Calculated properties

r²SCAN+rVV10 run on one Sb adatom at the A step of Rh(111), the step with a square microfacet (remark: this method missed its lab check on barriers; the slab's magnetism may be an artefact) finished: hopping barrier on the upper terrace = 0.235 eV, hopping barrier along the step's foot = 0.555 eV, barrier for descending the step by a hop, from its upper edge = 0.569 eV, Ehrlich-Schwoebel barrier by a hop (descent saddle less terrace saddle) = 0.482 eV, barrier for descending the step by exchange, from its upper edge = 0.615 eV, Ehrlich-Schwoebel barrier by exchange (descent saddle less terrace saddle) = 0.528 eV
HSE06 on r²SCAN geometries run on a-InGaZnO (In:Ga:Zn = 3:1:1), O atom (bonded to 2 In and 2 Zn; to 2 In, 1 Ga and 2 Zn without the defect; 2.84 Å from the defect) at an O vacancy holding one H (charge +1; as H on metal; the missing O was bonded to 2 In and 2 Zn; nearest metals Zn at 1.7 Å, Zn at 1.8 Å, In at 2.5 Å, In at 2.7 Å and Zn at 3.6 Å) (remark: such values missed their lab check; a learned potential made the glass) finished: quadrupole coupling C_Q of ¹⁷O = -1.79 MHz
r²SCAN+rVV10 run on β-phase Si3N4 (0001) surface with areal densities of 6.0 NH2/nm² and 6.0 NH/nm², gain peak (mostly the N-H stretch of hydrogen-bonded NH2 bonded to Hf and Si; the higher in wavenumber of 2 such) in the infrared difference spectrum (after less before, reacting groups only, field normal to the surface, 20 cm-1 line width) of the step N-HfCl3* + NH3 → N-HfCl2(NH2)* + HCl (earlier: HfCl4 binds at N-H and loses Cl as HCl), simulation cell of 1.5 nm² (remark: such values missed their lab check in r2SCAN+rVV10; the product may have lower forms) finished: harmonic wavenumber = 3364 cm-1
spin-polarized r²SCAN+rVV10 on geometries relaxed without spin run on polar Pca2_1 Hf0.5Zr0.5O2(111) slab between the (0001) faces of two ruthenium electrodes shorted together, 6 cation planes thick, ordered alloy, hcp Ru strained to fit the film, abrupt single-domain model, polarization counted from cubic fluorite, with Mo in place of all the outermost cations and 1 O added for each outermost cation at its top interface (remark: not checked against measurements) finished: energy difference between the polarities (polarized up minus down) = -0.82 J/m²
ωB97M-V/SMD//B3LYP-D4 run on SiF3-NHBH2 + H2O in water, first intermediate of Si-N bond hydrolysis (cluster model of SiBN), 3 further explicit waters, in pure water, associative path; at this point: adduct finished: Si-N Wiberg bond order (bond to the leaving group) = 0.70, intrinsic atomic orbital charge on the central Si = 2.00 e, intrinsic atomic orbital charge on the leaving N = -0.97 e, Si-O Wiberg bond order (new bond) = 0.57
rev-vdW-DF2 run on reaction Mo(PhMe)2* → Mo(cyclo[C(CH2)CHCHCHCHCH])(PhMe)* + H* on Mo(110) precovered with 9.1 CO per nm², A = 1.75 nm² (remark: this method missed its lab check on clean surfaces' barriers) finished: activation barrier from the adsorbed reactant = 0.28 eV, energy of the transition state less that on the clean surface, both relative to the gas = -0.03 eV
r²SCAN run on cadmium selenide (P63mc), hexagonal wurtzite, shear plane (0001), shear direction [1-100], cell otherwise free to deform finished: true shear stress (at 21% shear strain) = 2.10 GPa, true shear stress (at 24.5% shear strain) = 2.22 GPa, true shear stress (at 28% shear strain) = 2.28 GPa, true shear stress (at 31.5% shear strain) = 2.23 GPa, true shear stress (at 35% shear strain) = 1.94 GPa
PBEsol on HSE06 geometries run on monoclinic zirconium dioxide, strontium-tantalum pair (Sr_Zr–Ta_Zr), charge -2, spin 1/2, about C1 symmetry, nucleus: O with 1 Ta at 1.95 Å, 1 Zr at 1.98 Å and 1 Sr at 2.29 Å, 1.95 Å from the atom with the most spin finished: isotropic ¹⁷O hyperfine coupling a = 0.84 MHz, axial ¹⁷O hyperfine coupling b (A∥ = a + 2b) = -1.26 MHz, quadrupole coupling eQVzz/h of ¹⁷O = 2.18 MHz, net spin on the atom (in its Voronoi cell) = 0.013 electrons
r²SCAN+rVV10 run on hydrogen-passivated Si(100)-2×1 surface with one hydrogen atom on each dimer atom, etch step (*Si)2(*SiH)Si• + CH3F(g) → (*Si)2(*SiH)SiF + CH3(g) (the dangling bond taking F from CH3F), in-plane cell area of 1.18 nm² finished: Si-F distance at the transition state (a bond that the reaction forms) = 1.95 Å, F-C distance at the transition state (a bond that the reaction breaks) = 1.65 Å, lower bound on the transition state's imaginary frequency = 732 cm-1
rev-vdW-DF2 run on reaction ZrCp2Cl* → ZrCp2* + Cl* on Al-terminated D023-ZrAl3(110) (remark: this method missed its lab check; the barrier may be far too high, as the path may not begin at the reactant's lowest pose) finished: activation barrier from the adsorbed reactant = 0.81 eV
r²SCAN+rVV10 run on (101) surface of α-cristobalite SiO2 with 4.9 Q³ silanols/nm², band of the Si-O stretch of OH bonded to Si (mixed with the bend of OH bonded to Si; motion of the slab's own bonds; 5 modes per cell) at the reacting site before the step O-SiMe3* + ZrCl4 → O-ZrCl3* + SiMe3Cl (earlier: SiMe3(NMe2) binds at O-H and loses NMe2 as HNMe2), simulation cell of 1.6 nm² (remark: not checked against measurements) finished: infrared intensity (per cell, field normal to the surface) = 430 km/mol
r²SCAN run on TiN (Fm-3m), interstitial Nb (remark: not checked against measurements; it pushes an atom of Ti off its site) finished: solution energy (against bulk Nb) = 10.40 eV
r²SCAN run on the Si vacancy on Si-terminated C11b MoSi2(112), top atoms shifted to the lowest form found in the cut's own cell (remark: not checked against measurements; may depend on the cell's size; this form of the face wouldn't be stable in equilibrium; may not be converged with the cell's size) finished: effective formation energy (against the bulk, stoichiometric crystal at 300 °C) = 0.90 eV
HSE run on an O vacancy in amorphous Sn-Zn oxide (Sn:Zn = 1:2), mean over 6 sites with 2 Sn + 1 Zn around the O site, Fermi level at the conduction band minimum, against ½O2 (remark: a learned potential made the glass; not checked against measurements; some of its traps are shallow in r2SCAN, and may ionise in a larger cell) finished: formation energy (charge 0) = 3.18 eV
LAK on r²SCAN geometries run on a-InGaZnO (In:Ga:Zn = 1:3:6), O atom (bonded to 4 Zn; 3.35 Å from the defect) at interstitial H (charge +1; as a hydroxyl; nearest metals Ga at 2.4 Å, Ga at 2.5 Å, Zn at 2.6 Å, Zn at 2.7 Å and Ga at 2.9 Å) (remark: such values missed their lab check; a learned potential made the glass) finished: quadrupole coupling C_Q of ¹⁷O = 1.54 MHz
RPBE//rev-vdW-DF2 run on ScCp3 adsorbed on Al/Sc-terminated Al3Sc(111) precovered with 10.3 Sc per nm², 2.03 nm² cell (remark: the same calculation in rev-vdW-DF2 missed its lab check on clean surfaces; an adsorbed state may be short-lived; it may split as it lands) finished: adsorption energy (negative if bound) = -0.79 eV
r²SCAN run on tantalum mononitride (P-62m), germanium-for-nitrogen substitution finished: Bader charge of Ge = -1.03 e, magnetic moment of Ge = 0 μB, relaxation volume = 15.1 Å³, shortest Ge-Ta distance = 2.29 Å, shortest Ge-N distance = 2.84 Å
HSE run on Si vacancy with added 4 H near the interface of amorphous SiO2 on amorphous InGaZnO4, depth in a-SiO2 = 1.8 Å, relative to interface 1 (remark: one site in one model) finished: net spin moment (charge state 0) = 0.00 μB
LDA run on perovskite CaTiO3 with 1 Bi and 1 K co-substituted on the Ca site in 8 formula units, min-energy config. found, stress = 0, SG Pm (remark: not checked against measurements; functionals give different space groups) finished: theoretical band gap = 2.27 eV
harmonic transition-state theory on r²SCAN+rVV10//rev-vdW-DF2 run on surface reaction CH2C(C)CH2_ads → CH2C(C)CH_ads + H_ads on RuAl(110), Al/Ru termination (remark: the same calculation in rev-vdW-DF2 missed its lab check on barriers; the slab's lower magnetic state isn't used) finished: log10 of the forward rate constant in s⁻¹ (200 °C) = 7.5, log10 of the forward rate constant in s⁻¹ (300 °C) = 8.4, log10 of the forward rate constant in s⁻¹ (400 °C) = 9.1, log10 of the backward rate constant in s⁻¹ (300 °C, per site at unit coverages) = 6.0
r²SCAN on r²SCAN+rVV10 geometries run on hydroxylated α-Al2O3(0001) surface with 15.3 bridging OH groups per nm², Cl atom (in Cl3HOW; bonded to W; one of 3 alike) of the adsorbed product of the step O-WCl4* + H2O → O-WCl3(OH)* + HCl (earlier: WCl5 binds at O-H and loses Cl as HCl), adsorption density 0.73 nm⁻² (remark: the product may have lower forms) finished: Bader charge of Cl (ground state) = -0.55 e, Bader charge of Cl (with the core hole, counting its charge) = 0.07 e, adsorbate's gain of Bader electrons with the core hole (which overstates the charge transfer) = 0.23, range of the initial-state Cl 2p3/2 shifts over the like atoms (highest less lowest) = 0.19 eV
r²SCAN on r²SCAN+rVV10 geometries run on bare monoclinic HfO2(001), surface Hf atom (bonded to 6 O, and to F of the adsorbate; 1.0 Å below the adsorbate-free surface's top heavy atom; one of 2 alike) beside intact adsorbed MoF6, coverage 0.95 per nm² (remark: the surface is metastable, as it has a lower form; partly dissociated, with a bond stretched by over 18%; at best metastable, as a reacted form is lower; a bond of the surface opens) finished: Bader charge of Hf (ground state) = 2.63 e, Bader charge of Hf (with the core hole, counting its charge) = 2.77 e, range of the initial-state Hf 4f7/2 shifts over the like atoms (highest less lowest) = 0.26 eV
r²SCAN run on indium zinc oxide (amorphous, 1 In per 2 Zn), O atom (bonded to 2 In and 2 Zn; 2.88 Å from the defect) at an O vacancy holding one H (charge +1; as H on metal; the missing O was bonded to 3 Zn; nearest metals Zn at 1.7 Å, Zn at 1.8 Å, Zn at 2.7 Å, Zn at 2.9 Å and Zn at 3.2 Å) (remark: such values missed their lab check; a learned potential made the glass) finished: quadrupole coupling C_Q of ¹⁷O = 5.28 MHz, field-gradient asymmetry η = 0.69
r²SCAN run on β-Ga2O3 (C2/m) with Ta on 4.17% of the Ga sites (1.6×10²¹ cm⁻³), periodic array of neutral dopants, site beside 6 O, at the undoped r2SCAN lattice, site symmetry m, no spin-orbit coupling (remark: the same calculation in HSE06 missed its lab check) finished: rise of the absorption edge (undoped host with as many electrons in rigid bands) = 1.370 eV, optical effective mass (undoped host with as many electrons in rigid bands) = 0.485 m_e, unscreened plasma energy (undoped host with as many electrons in rigid bands) = 2.12 eV
r²SCAN run on interstitially incorporated Mn in amorphous InGaZnO4, for q = +4, averaged over cells with only the lowest-energy site of each counted (remark: this method missed its lab check; a learned potential made the glass) finished: distance from Mn to its nearest atom = 1.80 Å
r²SCAN run on cubic zinc sulphide, sulfur-on-zinc antisite defect, total magnetic moment 0 μB for q = +2 and 1 μB for q = +1 (remark: the spin is unsure; one charge would lose its carrier to a band) finished: mass-weighted displacement ΔQ between the charge states (+2/+1) = 6.04 amu^½ Å, largest displacement of an atom between the charge states (+2/+1) = 0.49 Å
G0W0@ωB97X-D3(BJ)//ωB97X-D3(BJ) run on gaseous Ir(C5Me5)(CO), name: carbonyl(pentamethylcyclopentadienyl)iridium (remark: not checked against measurements; a ground state's spin is unsure) finished: binding energy of occupied level 25 (counted from the highest, with levels of like energy grouped) = 17.8 eV, binding energy of occupied level 26 (counted from the highest, with levels of like energy grouped) = 18.1 eV, binding energy of occupied level 27 (counted from the highest, with levels of like energy grouped) = 20.4 eV, binding energy of occupied level 28 (counted from the highest, with levels of like energy grouped) = 23.0 eV, binding energy of occupied level 29 (counted from the highest, with levels of like energy grouped) = 23.2 eV, binding energy of occupied level 30 (counted from the highest, with levels of like energy grouped) = 24.6 eV
G0W0@ωB97X-D3(BJ)//ωB97X-D3(BJ) run on gaseous WSCl2, name: dichlorosulfidotungsten (remark: not checked against measurements; a ground state's spin is unsure) finished: binding energy of occupied level 1 (counted from the highest, with levels of like energy grouped) = 8.5 eV, binding energy of occupied level 2 (counted from the highest, with levels of like energy grouped) = 9.7 eV, binding energy of occupied level 3 (counted from the highest, with levels of like energy grouped) = 10.8 eV, binding energy of occupied level 4 (counted from the highest, with levels of like energy grouped) = 11.2 eV, binding energy of occupied level 5 (counted from the highest, with levels of like energy grouped) = 11.3 eV, binding energy of occupied level 6 (counted from the highest, with levels of like energy grouped) = 11.8 eV
scalar-relativistic r²SCAN run on an isolated pair of neutral Os and Hg atoms, lowest electronic state found, classical scattering by the repulsive part of the potential, by centre-of-mass energy (remark: not checked against measurements) finished: momentum-transfer cross section (at 100 eV) = 5.81 Å², momentum-transfer cross section (at 300 eV) = 3.83 Å², momentum-transfer cross section (at 1000 eV) = 2.29 Å², momentum-transfer cross section (at 3000 eV) = 1.34 Å²
HSE run on carbon (Fd-3m), substitutional palladium dopant, charge -2, spin 1, about C3v symmetry, nucleus: C with 4 C at 1.49 to 1.57 Å, 2.56 Å from the atom with the most spin, mean of 6 alike finished: principal ¹³C hyperfine value (smallest in size) = -5.33 MHz, principal ¹³C hyperfine value (middle in size) = -6.12 MHz, principal ¹³C hyperfine value (largest in size) = -7.00 MHz, core-polarization part of the isotropic ¹³C hyperfine coupling = 1.03 MHz
r²SCAN+rVV10 run on amorphous InGaZnO4 with 6.9 OH/nm², band of the bend of OH bonded to Ga and In (the 2nd highest in wavenumber of 3 such; one mode per cell) at the reacting site after the step O-H* + O-AlCl2* → (O)2AlCl* + HCl (earlier: AlCl3 monomer binds at O-H and loses Cl as HCl), simulation cell of 1.2 nm² (remark: such values missed their lab check in r2SCAN+rVV10; one small patch, and a learned potential made the glass; other bonds also changed, which the equation doesn't show; the product may have lower forms) finished: harmonic wavenumber = 970 cm-1, harmonic wavenumber with D in place of H = 707 cm-1
GGA-PBEsol run on polar orthorhombic (Pca21) HfO2 with Gd on 6.25% of the cation sites and compensating vacancies on 1.56% of the O sites, (001) film at -2% biaxial strain, one quasi-random Hf30Gd2O63 cell, uniform polarization reversal with oxygen crossing the cation planes, through Pbcm (remark: not checked against measurements) finished: switching barrier = 139.3 meV per formula unit, energy of the reversed state relative to the start, with the dopants left in place = 2.8 meV per formula unit, spontaneous polarization (half the charge switched along c) = 66.4 μC/cm²